Simulation summary

We ran r2SCAN+U on CoNiSm$_{2}$O$_{6}$ in P2$_{1}$/c and found that its bulk modulus B is 182 GPa.